DFT results

compound	space group	system	theory	result
GaP containing 10^19.3 Be atoms/cm³, grown at 1000 °C and anion richness 0.5 (0 = anion-poor, 1 = anion-rich)	-	-	HSE (33% exact exchange) with charged-cell correction	acceptor level measured from the valence-band edge 0.0392 eV
Hf2Sb3Te	P4/nmm	(001) surface	r²SCAN+rVV10	surface energy σ 0.53 J m-2
double perovskite TbNaCs2Cl6	-	-	r²SCAN+rVV10	hole polaron level above the VBM 2.92 eV; EST (hole) 0.97 eV
ZnHgO2	R-3m, no. 166	-	r2SCAN meta-GGA	high-frequency dielectric constant ε∞ (r2SCAN) 6.24
spinel Y2CdSe4	Fd-3m	-	r²SCAN+rVV10	theoretical Eg 1.05 eV
KSb4O6I	P6/mmm, no. 191	(11-20)-oriented surface	r²SCAN+rVV10	valence band maximum below the vacuum level 5.11 eV
SnS containing 10^20.1 Na atoms/cm³, grown at 600 °C and anion richness 0.9 (0 = anion-poor, 1 = anion-rich)	-	-	r²SCAN	log₁₀ of the hole density in cm⁻³ 20.30; acceptor level measured from the valence-band edge 0.00141 eV; chemical potential excess over saturation -0.215 eV
CsAs4O6I	P6/mmm, no. 191	-	HSE06 hybrid DFT	theoretical Eg (direct) 4.09 eV
CsPt5	P6/mmm	-	DFT (PBE)	net spin moment 0.00 μB/atom
BiAgBa	P4/nmm, no. 129	-	HSE06 hybrid DFT	theoretical Eg 0.00 eV
ZrPrGe	I4/mmm, no. 139	-	r2SCAN meta-GGA	volumetric mass density 6.69 g/cm³; energy relative to the most stable decomposition products 20 meV atom⁻¹; N(EF) 0.62 per eV per atom
BiLuO4	I-4m2, no. 119	-	r²SCAN+rVV10	net spin moment 0.00 μB/atom